Simulation summary

Ta at the Σ9 (221)[1-10] symmetric tilt grain boundary in bcc Mo, one solute atom per 0.89 nm²
functional: r2SCAN meta-GGA
remark: this method missed its lab check
impurity segregation energy from substitutional solution in bulk molybdenum, energetically most favourable site (negative if bound): -0.37 eV